Calculated properties

With r2SCAN+rVV10, we obtain for a surface Ru atom (bonded to 9 Ru, and to Cl and Ta of the adsorbate; level with the adsorbate-free surface's top heavy atom) beside the adsorbed product of the step TaCl5 → TaCl4* + Cl* on bare Ru(0001) slab (coverage 0.99 per nm²) (remark: the product may have lower forms) a smallest bonded Ru–Ru distance of 2.59 Å, a largest bonded Ru–Ru distance of 2.82 Å, a bond length between surface Ru and adsorbate Cl of 2.43 Å and a bond length between surface Ru and adsorbate Ta of 2.95 Å.